DFT results

CuHfNiPt [I-4m2] by r2SCAN → interband ε2 at 0.5 eV 1.6, interband ε2 at 0.75 eV 2.8, interband ε2 at 1 eV 11, interband ε2 at 1.25 eV 29, interband ε2 at 1.5 eV 27, interband ε2 at 2 eV 23
Ta6TiW2 [C2/m] by r2SCAN → interband ε2 at 3 eV 17, interband ε2 at 5 eV 18
SrPdGa3 [I4mm] by r2SCAN → interband ε2 at 0.5 eV 37, interband ε2 at 0.75 eV 24, interband ε2 at 1 eV 36, interband ε2 at 1.25 eV 41, interband ε2 at 1.5 eV 40, interband ε2 at 2 eV 13
Ba2Ni2Sn2N [C2/m] by r2SCAN → interband ε2 at 0.5 eV 51, interband ε2 at 0.75 eV 36, interband ε2 at 1 eV 22, interband ε2 at 1.25 eV 16, interband ε2 at 1.5 eV 11, interband ε2 at 2 eV 9.4
NPdTi2 [Cmcm] by r2SCAN → interband ε2 at 0.5 eV 52, interband ε2 at 0.75 eV 44, interband ε2 at 1 eV 36, interband ε2 at 1.25 eV 28, interband ε2 at 1.5 eV 32, interband ε2 at 2 eV 21
Co7Hf [P4/mmm] by r2SCAN → interband ε2 at 0.5 eV 63, interband ε2 at 0.75 eV 65, interband ε2 at 1 eV 65, interband ε2 at 1.25 eV 46, interband ε2 at 1.5 eV 32, interband ε2 at 2 eV 29
Au3CuGe4La2 [P-4m2] by r2SCAN → interband ε2 at 3 eV 13, interband ε2 at 5 eV 7.2
Nb4CoGe [P4/mcc] by r2SCAN → interband ε2 at 3 eV 21, interband ε2 at 5 eV 12
PSc4SeTe2 [P2/m] by r2SCAN → interband ε2 at 0.5 eV 34, interband ε2 at 0.75 eV 11, interband ε2 at 1 eV 7.9, interband ε2 at 1.25 eV 8.9, interband ε2 at 1.5 eV 12, interband ε2 at 2 eV 8.0
MoSiTa [P-62m] by r2SCAN → interband ε2 at 0.5 eV 38, interband ε2 at 0.75 eV 30, interband ε2 at 1 eV 27, interband ε2 at 1.25 eV 21, interband ε2 at 1.5 eV 26, interband ε2 at 2 eV 30
B12LaMg [P4/mmm] by r2SCAN → interband ε2 at 3 eV 8.1, interband ε2 at 5 eV 9.6
antiperovskite NNd3Sn by r2SCAN+rVV10 → interband ε2 at 0.5 eV 2.2, interband ε2 at 0.75 eV 1.0, interband ε2 at 1 eV 16, interband ε2 at 1.25 eV 30, interband ε2 at 1.5 eV 21, interband ε2 at 2 eV 15